Simulation summary

We ran harmonic transition-state theory on r2SCAN+rVV10//rev-vdW-DF2 on the dissociation of TiCl4* into TiCl3* and Cl* on the Si-terminated TiSi(210) surface (lattice parameters b < c < a) (remark: the same calculation in rev-vdW-DF2 missed its lab check on barriers) and found that its log10(kf/s⁻¹) at 200 °C is 9.7, its log10(kf/s⁻¹) at 300 °C is 10.2, its log10(kf/s⁻¹) at 400 °C is 10.6, its common logarithm of the rate constant of the back reaction in s⁻¹ per site, at 300 °C and unit coverages is 8.2 and its log10 of the reaction probability per gas-surface collision at 300 °C is 0.0. When the dissociation of adsorbed PF into adsorbed F and P on Rh(111) is calculated with harmonic transition-state theory on optB88-vdW//rev-vdW-DF2 (remark: the same calculation in rev-vdW-DF2 missed its lab check on barriers), the log10(kf/s⁻¹) at 200 °C is 3.5, the log10(kf/s⁻¹) at 300 °C is 5.2, the log10(kf/s⁻¹) at 400 °C is 6.4 and the common logarithm of the rate constant of the back reaction in s⁻¹ per site, at 300 °C and unit coverages is 8.9. When the decomposition SiClF* → SiCl* + F* over MnP-structured RhSi (011), Si termination, axes b < a < c is calculated with harmonic transition-state theory on r2SCAN+rVV10//rev-vdW-DF2 (remark: the same calculation in rev-vdW-DF2 missed its lab check on barriers), the log10(kf/s⁻¹) at 200 °C is 7.1, the log10(kf/s⁻¹) at 300 °C is 8.1, the log10(kf/s⁻¹) at 400 °C is 8.8 and the common logarithm of the rate constant of the back reaction in s⁻¹ per site, at 300 °C and unit coverages is 8.5. We ran harmonic transition-state theory on RPBE//rev-vdW-DF2 on TaCl4(a) → TaCl3(a) + Cl(a) on the Si-terminated (10-12) face of TaSi2 and found that its log10(kf/s⁻¹) at 200 °C is 12.7, its log10(kf/s⁻¹) at 300 °C is 12.7 and its log10(kf/s⁻¹) at 400 °C is 12.6. When Cl loss from TaNCl3* to give TaNCl2* and Cl* on the N-terminated (10-11) facet of epsilon-TaN is calculated with harmonic transition-state theory on r2SCAN+rVV10//rev-vdW-DF2 (remark: the same calculation in rev-vdW-DF2 missed its lab check on barriers), the log10(kf/s⁻¹) at 200 °C is 12.3, the log10(kf/s⁻¹) at 300 °C is 12.3, the log10(kf/s⁻¹) at 400 °C is 12.3 and the common logarithm of the rate constant of the back reaction in s⁻¹ per site, at 300 °C and unit coverages is 5.3. When the reaction SiI2CH3* → SiICH3* + I* on Si-terminated C54-TiSi2(111) is calculated with harmonic transition-state theory on optB88-vdW//rev-vdW-DF2 (remark: the same calculation in rev-vdW-DF2 missed its lab check on barriers), the log10(kf/s⁻¹) at 200 °C is 11.9, the log10(kf/s⁻¹) at 300 °C is 12.1, the log10(kf/s⁻¹) at 400 °C is 12.2 and the common logarithm of the rate constant of the back reaction in s⁻¹ per site, at 300 °C and unit coverages is 10.5. We ran harmonic transition-state theory on optB88-vdW//rev-vdW-DF2 on *CH3C(N)CHO → *CH3C(N)CO + *H over Cu(111) (remark: the same calculation in rev-vdW-DF2 missed its lab check on barriers) and found that its log10(kf/s⁻¹) at 200 °C is 3.0, its log10(kf/s⁻¹) at 300 °C is 4.8, its log10(kf/s⁻¹) at 400 °C is 6.1 and its common logarithm of the rate constant of the back reaction in s⁻¹ per site, at 300 °C and unit coverages is 9.6. When the reaction Ti(N(CH3)2)* → Ti(CH3NCH2)* + H* on Al-terminated Al3Ti(110) is calculated with harmonic transition-state theory on RPBE//rev-vdW-DF2 (remark: the program warned about an electronic state; the barrier may be too low, as DFT didn't follow the whole path), the log10(kf/s⁻¹) at 200 °C is 7.2, the log10(kf/s⁻¹) at 300 °C is 8.2 and the log10(kf/s⁻¹) at 400 °C is 8.8. We ran harmonic transition-state theory on rev-vdW-DF2 on the reaction Ru(chd)* + O* → Ru(cyclo[CH2CHCHCHCHCH])* + OH* on Ru(10-15) (chd: 1,3-cyclohexadiene) (remark: this method missed its lab check on barriers; the barrier may be far too high, as the path may not begin at the reactant's lowest pose) and found that its log10(kf/s⁻¹) at 200 °C, per site at unit coverages is -0.3, its log10(kf/s⁻¹) at 300 °C, per site at unit coverages is 2.0, its log10(kf/s⁻¹) at 400 °C, per site at unit coverages is 3.7 and its common logarithm of the rate constant of the back reaction in s⁻¹ per site, at 300 °C and unit coverages is 1.5. We ran harmonic transition-state theory on rev-vdW-DF2 on the splitting of surface-bound Al(C2H5)2(acac) into Al(C2H5)2 and acac adsorbates on the Al3Sc(111) surface terminated by aluminum and scandium (acac: acetylacetonate) (remark: this method missed its lab check on barriers; DFT didn't follow the whole path) and found that its log10(kf/s⁻¹) at 200 °C is 8.0, its log10(kf/s⁻¹) at 300 °C is 8.9, its log10(kf/s⁻¹) at 400 °C is 9.6, its common logarithm of the rate constant of the back reaction in s⁻¹ per site, at 300 °C and unit coverages is 6.0 and its log10 of the reaction probability per gas-surface collision at 300 °C is 0.0. When Al(CH3)2BrCl(a) → Al(CH3)2Br(a) + Cl(a) on the Al-terminated (110) face of Al3Ta is calculated with harmonic transition-state theory on rev-vdW-DF2 (remark: this method missed its lab check on barriers; an earlier saddle may be higher), the log10(kf/s⁻¹) at 200 °C is 6.9, the log10(kf/s⁻¹) at 300 °C is 7.9, the log10(kf/s⁻¹) at 400 °C is 8.6 and the common logarithm of the rate constant of the back reaction in s⁻¹ per site, at 300 °C and unit coverages is 6.5. When *MoOF → *MoO + *F over Mo(321) is calculated with harmonic transition-state theory on rev-vdW-DF2 (remark: this method missed its lab check on barriers), the log10(kf/s⁻¹) at 200 °C is 8.2, the log10(kf/s⁻¹) at 300 °C is 9.0, the log10(kf/s⁻¹) at 400 °C is 9.6 and the common logarithm of the rate constant of the back reaction in s⁻¹ per site, at 300 °C and unit coverages is 4.6.